Calculated properties

aqueous reaction between the NH2O⁻ anion and Si(SiH3)3-H (a cluster analogue of silicon) that breaks the Si–H bond, 3 further explicit waters, etchant at 1 mol/L, associative path | r2SCAN-D4/SMD//B3LYP-D4 (remark: this method missed its lab check; the change with temperature is unreliable) | common logarithm of the transition-state theory (TST) rate per bond per second in 1 molar etchant at 80 °C 1.1
Si–Ge bond cleavage in Si(GeH3)(OH)2-GeH3 (SiGe cluster model) by two HF molecules in aqueous solution, 3 further explicit waters, etchant at 1 mol/L, its parts already together, associative path | r2SCAN-D4/SMD//B3LYP-D4 (remark: this method missed its lab check; the change with temperature is unreliable; ωB97M-V's barriers for Ge and SiGe are far above those from measured etch rates) | lg(k/s⁻¹) per bond from Eyring theory at 80 °C and c(preassociated etchant) = 1 mol/L 2.6
the aqueous cleavage of the Si-N bond of Si(NH2)2F-NHSiH3 (a cluster model of silicon nitride) by two HF, 3 further explicit waters, etchant at 1 mol/L, its parts already together, associative path | r2SCAN-D4/SMD//B3LYP-D4 (remark: this method missed its lab check; the change with temperature is unreliable; probably overstates the barrier, as another protonated group would leave first; ωB97M-V's Si-N barriers are far below those from measured etch rates) | lg(k/s⁻¹) per bond from Eyring theory at 80 °C and c(preassociated etchant) = 1 mol/L 5.0
aqueous cleavage of the Si-O bond of Si-OH at a corner of the cage Si4O6, whose other corners bear H (a cluster model of SiO2) by H3PO4, 3 further explicit waters, etchant at 1 mol/L, associative path | r2SCAN-D4/SMD//B3LYP-D4 (remark: this method missed its lab check; the change with temperature is unreliable) | common logarithm of the transition-state theory (TST) rate per bond per second in 1 molar etchant at 80 °C 4.0 | common logarithm of the transition-state theory (TST) rate per bond per second in 1 molar etchant at 160 °C 3.7
aqueous cleavage of the Si-H bond of Si(OSiH3)3-H (a cluster model of silicon's native oxide) by OH⁻ with N(CH3)4⁺, 3 further explicit waters, etchant at 1 mol/L, its parts already together, associative path | ωB97M-V/C-PCM//B3LYP-D4 (remark: this method missed its lab check; the change with temperature is unreliable) | lg(k/s⁻¹) per bond from Eyring theory at 80 °C and c(preassociated etchant) = 1 mol/L 4.3
aqueous cleavage of the Si-N bond of Si(NH2)2F-NHSiH3 (a cluster model of silicon nitride) by NH2OH (by its O), 3 further explicit waters, etchant at 1 mol/L, associative path | ωB97M-V/C-PCM//B3LYP-D4 (remark: this method missed its lab check; the change with temperature is unreliable; probably overstates the barrier, as another protonated group would leave first; ωB97M-V's Si-N barriers are far below those from measured etch rates) | common logarithm of the transition-state theory (TST) rate per bond per second in 1 molar etchant at 80 °C 3.7
aqueous cleavage of the Si-As bond of Si(OH)3-AsH2 (a cluster model of arsenic-doped silicon) by water, 3 further explicit waters, in pure water, associative path | r2SCAN-D4/SMD//B3LYP-D4 (remark: this method missed its lab check; the change with temperature is unreliable) | log10 of the Eyring rate constant per bond (s⁻¹) in pure water at 80 °C 1.6 | log10 of the Eyring rate constant per bond (s⁻¹) in pure water at 160 °C 2.4
the aqueous cleavage of the Si-Cl bond of SiH3-Cl by F⁻, 3 further explicit waters, etchant at 1 mol/L, associative path | PBE0-D3(BJ)/SMD//B3LYP-D4 (remark: this method missed its lab check; the change with temperature is unreliable; rough, as its top isn't a saddle) | common logarithm of the transition-state theory (TST) rate per bond per second in 1 molar etchant at 80 °C 7.2
aqueous reaction of HCl with ZrF3-NHZr(OH)3 (a model cluster for the oxidised surface of zirconium nitride) that breaks the Zr–N bond, 3 further explicit waters, etchant at 1 mol/L, its parts already together, a path on which the metal first binds the new group | r2SCAN-D4/SMD//B3LYP-D4 (remark: this method missed its lab check; the change with temperature is unreliable; the metal has fewer neighbors than in many solids, so may react far more easily than its film; the metal may hold too few waters; ωB97M-V's barriers on metals are below measured ones; forms with a further bridge, which can be much lower, were left out) | lg(k/s⁻¹) per bond from Eyring theory at 80 °C and c(preassociated etchant) = 1 mol/L 4.0
H2PO4⁻-assisted hydrolysis of the Si–O bond in Si(OH)3-OSi(OH)3 (SiO2 cluster model) in aqueous solution, 3 further explicit waters, etchant at 1 mol/L, associative path | LC-ωPBE-D3(BJ)/SMD//B3LYP-D4 (remark: this method missed its lab check; the change with temperature is unreliable) | common logarithm of the transition-state theory (TST) rate per bond per second in 1 molar etchant at 80 °C 3.1 | common logarithm of the transition-state theory (TST) rate per bond per second in 1 molar etchant at 160 °C 3.1
HF2⁻-mediated Ge–O bond scission in the GeO2 model cluster GeCl2(OH)-OGeH3 in water, 3 further explicit waters, etchant at 1 mol/L, associative path | r2SCAN-D4/SMD//B3LYP-D4 (remark: this method missed its lab check; the change with temperature is unreliable) | common logarithm of the transition-state theory (TST) rate per bond per second in 1 molar etchant at 80 °C 6.7
Ti-O bond-breaking reaction in wet etching of Ti silicate by aqueous HF (cluster model Ti(OH)3-OSi(OH)3), 3 further explicit waters, etchant at 1 mol/L, a path on which the metal first binds the new group | r2SCAN-D4/SMD//B3LYP-D4 (remark: this method missed its lab check; the change with temperature is unreliable; the metal has fewer neighbors than in many solids, so may react far more easily than its film; the metal may hold too few waters; ωB97M-V's barriers on metals are below measured ones; forms with a further bridge, which can be much lower, were left out) | common logarithm of the transition-state theory (TST) rate per bond per second in 1 molar etchant at 80 °C 7.7